Calculated properties

1. Sc3Cu2Al [P4/mmm]: GGA-PBEsol atomic volume 17 Å³/atom
2. magnesium diiodide (MgI2) [P3m1, #156], point defect S_I (site 3 of 6), 1/24 substitution: DFT-LDA (remark: doubtful: it includes the strain energy of another functional's geometry) substitution energy E_sub 1.9 eV